| Compound | Space group | Functional | Result |
|---|---|---|---|
| tetragonal MoYBa2O6 | I4/mmm | r2SCAN+U | Mo-site Vzz 6.53 ×10²¹ V/m²; ηQ(Mo) 0.00; modulus of the molybdenum nuclear quadrupole coupling e²Qq/h 3.48 MHz; highest-frequency Mo NQR line 1.04 MHz |
| rhombohedral PuBaBr6 | R-3 | r2SCAN+U | Ba-site Vzz 0.26 ×10²¹ V/m²; ηQ(Ba) 0.00; modulus of the barium nuclear quadrupole coupling e²Qq/h 1.51 MHz; highest-frequency Ba NQR line 0.755 MHz; Br-site Vzz 13.4 ×10²¹ V/m²; ηQ(Br) 0.25 |
| triclinic C16H26Cl2N4O4Pt | P-1 | r2SCAN+rVV10 | Cl-site Vzz 29.1 ×10²¹ V/m²; ηQ(Cl) 0.01; modulus of the chlorine nuclear quadrupole coupling e²Qq/h 57.5 MHz; highest-frequency Cl NQR line 28.7 MHz |
| La6SbSe2S3 | C2/m | r2SCAN+rVV10 | Sb-site Vzz -1.18 ×10²¹ V/m²; ηQ(Sb) 0.84; modulus of the antimony nuclear quadrupole coupling e²Qq/h 15.5 MHz; highest-frequency Sb NQR line 4.21 MHz; Se-site Vzz -1.32 ×10²¹ V/m²; ηQ(Se) 0.72 |
| tetragonal Pd9MgY2 | P4/mmm | r²SCAN | Mg-site Vzz -0.08 ×10²¹ V/m²; ηQ(Mg) 0.00; modulus of the magnesium nuclear quadrupole coupling e²Qq/h 0.382 MHz; highest-frequency Mg NQR line 0.115 MHz |
| orthorhombic Rb5HCl4 | Immm | r2SCAN+rVV10 | H-site Vzz -0.026 ×10²¹ V/m²; ηQ(H) 0.78; modulus of the hydrogen nuclear quadrupole coupling e²Qq/h 0.0018 MHz; highest-frequency H NQR line 0.0017 MHz |
| orthorhombic Ga4IrNiSr2 | Amm2 | r²SCAN | Ni-site Vzz -2.35 ×10²¹ V/m²; ηQ(Ni) 0.85; modulus of the nickel nuclear quadrupole coupling e²Qq/h 9.22 MHz; highest-frequency Ni NQR line 5.14 MHz |
| orthorhombic GaZn3Hf4 | Pmm2 | r²SCAN | Ga-site Vzz 6.77 ×10²¹ V/m²; ηQ(Ga) 0.03; modulus of the gallium nuclear quadrupole coupling e²Qq/h 28.0 MHz; highest-frequency Ga NQR line 14.0 MHz |
| C13H6HgN4OS2 | C2/c | r2SCAN+rVV10 | O-site Vzz -17.9 ×10²¹ V/m²; ηQ(O) 0.40; modulus of the oxygen nuclear quadrupole coupling e²Qq/h 11.1 MHz; highest-frequency O NQR line 3.22 MHz; S-site Vzz 19.5 ×10²¹ V/m²; ηQ(S) 0.98 |
| orthorhombic NbCu2NaS4 | Ama2 | r²SCAN | Na-site Vzz 0.18 ×10²¹ V/m²; ηQ(Na) 0.72; modulus of the sodium nuclear quadrupole coupling e²Qq/h 0.452 MHz; highest-frequency Na NQR line 0.245 MHz; Nb-site Vzz -4.03 ×10²¹ V/m²; ηQ(Nb) 0.18 |
| KBiSnS3 | P21/m | r2SCAN+rVV10 | K-site Vzz -1.36 ×10²¹ V/m²; ηQ(K) 0.43; modulus of the potassium nuclear quadrupole coupling e²Qq/h 1.99 MHz; highest-frequency K NQR line 1.03 MHz; Bi-site Vzz 3.57 ×10²¹ V/m²; ηQ(Bi) 0.25 |
| NaLi2TcO4 | I-42m | r²SCAN | O-site Vzz 6.67 ×10²¹ V/m²; ηQ(O) 0.08; modulus of the oxygen nuclear quadrupole coupling e²Qq/h 4.13 MHz; highest-frequency O NQR line 1.24 MHz |
| ScPd2Au | P4/mmm | r²SCAN | Sc-site Vzz 0.33 ×10²¹ V/m²; ηQ(Sc) 0.00; modulus of the scandium nuclear quadrupole coupling e²Qq/h 1.74 MHz; highest-frequency Sc NQR line 0.373 MHz; Pd-site Vzz -8.17 ×10²¹ V/m²; ηQ(Pd) 0.10 |
| Ca3Cu2Ga4 | C2/m | r²SCAN | Cu-site Vzz 6.88 ×10²¹ V/m²; ηQ(Cu) 0.07; modulus of the copper nuclear quadrupole coupling e²Qq/h 36.6 MHz; highest-frequency Cu NQR line 18.3 MHz |
| orthorhombic Rh2NiFe3 | Cmmm | r²SCAN | Ni-site Vzz -6.07 ×10²¹ V/m²; ηQ(Ni) 0.04; modulus of the nickel nuclear quadrupole coupling e²Qq/h 23.8 MHz; highest-frequency Ni NQR line 11.9 MHz |
| TaNb5Ru2 | I4/mmm | r²SCAN | Ta-site Vzz -14.7 ×10²¹ V/m²; ηQ(Ta) 0.00; modulus of the tantalum nuclear quadrupole coupling e²Qq/h 1128 MHz; highest-frequency Ta NQR line 242 MHz; Ru-site Vzz 8.29 ×10²¹ V/m²; ηQ(Ru) 0.12 |